YSc$_{2}$In$_{3}$N$_{6}$ (#44) was studied in r²SCAN, where its E$_{rel}$ (reference: P4mm ordering, 40% unlike pairs) equals -0.048 meV/atom.